Simulation summary

Compound & Symmetry & Case & Method & Remark & Substitutional energy [eV] \\
\hline
Sr₂Ni₂As₂N & C2/m & tin dopant on an arsenic site, 1-in-8 replacement & mBEEF & doubtful: it includes the strain energy of another functional's geometry & 0.78 \\
GaAlNP & Pmc21 & O substituting for N, 1 in 8 & HSE & doubtful: it includes the strain energy of another functional's geometry & -1.68 \\
Hf₂TiSSe₅ & P3m1 & arsenic dopant on a sulfur site, 1-in-4 replacement & LDA & doubtful: it includes the strain energy of another functional's geometry & 2.39 \\
BaSrPt & F4̄3m & cobalt dopant on a platinum site, 1-in-8 replacement & HSE & doubtful: it includes the strain energy of another functional's geometry & 4.36 \\
Cr4VTe8 & P-3m1 & Cd substituting for Cr (8-fold site), 1 in 8 & HSE & - & 0.66 \\
NiAs-type ScTe & - & lead dopant on a scandium site, 1-in-24 replacement & r2SCAN+rVV10 & - & 2.88 \\
WC-type NbN & P6̄m2 & lithium dopant on a niobium site, 1-in-18 replacement & r²SCAN & - & 2.26 \\
scheelite HfGeO₄ & - & arsenic dopant on an oxygen site, 1-in-16 replacement & r2SCAN+D3(BJ)-ATM & doubtful: it includes the strain energy of another functional's geometry & 8.42 \\
Sr₂MgZn & R3m & tin dopant on a magnesium site, 1-in-7 replacement & HSE & - & -1.47 \\
Sn3SeTe2 & P-3m1 & S substituting for Se, 1 in 4 & LDA & doubtful: it includes the strain energy of another functional's geometry & 0.14 \\
MnBi2GeS6 & R3 & Mg substituting for Bi (site 1 of 2), 1 in 6 & BEEF-vdW & not the ground state; doubtful: it includes the strain energy of another functional's geometry & -1.37 \\
YAg₈Al₄ & C2/m & thallium dopant on an aluminum site, 1-in-8 replacement & PET-OMat-S (machine-learned potential) & - & 1.43 \\
thortveitite-type Sc₂Si₂O₇ & - & iron dopant on a scandium site, 1-in-8 replacement & GGA-PBEsol & - & 6.75 \\
Ba₂AuAg₃Sn₄ & P4̄m2 & palladium dopant on a gold site, 1-in-4 replacement & r2SCAN+SOC & doubtful: it includes the strain energy of another functional's geometry & -0.25 \\
HgGa₂Se₃Te & P1 & indium dopant on a mercury site, 1-in-5 replacement & SevenNet-0 (machine-learned potential) & - & -0.64 \\
Y₃Sc₃In₂N₈ & Pm & lead dopant on an indium site (site 1 of 2), 1-in-4 replacement & optB86b-vdW & doubtful: it includes the strain energy of another functional's geometry & 1.97 \\
La₆SiGe₂Se₃ & P1̄ & antimony dopant on a germanium site, 1-in-6 replacement & optB88-vdW & doubtful: it includes the strain energy of another functional's geometry & -0.87 \\
Sn2CN2O & Pccn & Br substituting for O, 1 in 8 & r2SCAN+rVV10 & doubtful: it includes the strain energy of another functional's geometry & 3.86 \\
Rh & Fm-3m & Co substituting for Rh, 1 in 27 & PET-OMat-S (machine-learned potential) & - & 0.26 \\
Hf₄SbAs₂P & P6̄m2 & bismuth dopant on an antimony site, 1-in-4 replacement & optB88-vdW & doubtful: it includes the strain energy of another functional's geometry & 0.85 \\
Ge₃Si₇C₂ & Cm & sulfur dopant on a carbon site (next to 2 Ge and 2 Si), 1-in-6 replacement & r²SCAN & - & -0.21 \\
cubic MgZrF₆ & - & bismuth dopant on a zirconium site, 1-in-4 replacement & AM05 & doubtful: it includes the strain energy of another functional's geometry & 9.12 \\
D0c Pt₃Al & - & silicon dopant on an aluminum site, 1-in-8 replacement & HSE & - & 0.89 \\
In₂Te₃ & P1 & aluminum dopant on an indium site (4-fold site), 1-in-14 replacement & r2SCAN+D3(BJ) & - & -0.19 \\
purple plague (AuAl₂) & Fm3̄m & tantalum dopant on an aluminum site, 1-in-32 replacement & GGA-PBEsol & doubtful & 1.83 \\
Sr2MgGa3Al4 & C222 & Li substituting for Ga (5-fold site), 1 in 9 & PET-OMAD-S (machine-learned potential) & - & 0.77 \\
ScCoTiSi2 & C2/m & Mn substituting for Co, 1 in 6 & PET-OMat-S (machine-learned potential) & - & 0.62 \\
Co2AuS4 & I41/amd & Cu substituting for Au, 1 in 4 & LDA & doubtful: it includes the strain energy of another functional's geometry & -0.64 \\
Cd3HgSeTe3 & P3m1 & As substituting for Te (next to 4 Cd), 1 in 12 & PET-MAD-S 1.6 (machine-learned potential) & - & 1.27 \\
CV₂ & P3̄m1 & rhenium dopant on a vanadium site, 1-in-18 replacement & r2SCAN+SOC & - & 0.57 \\
PtS & P42/m & Hf substituting for Pt (site 1 of 3), 1 in 16 & PET-MAD-S 1.6 (machine-learned potential) & - & -2.74 \\
MgCd2Zn2O5 & Cm & Ga substituting for Zn (site 2 of 2), 1 in 6 & GGA-PBEsol & - & -1.07 \\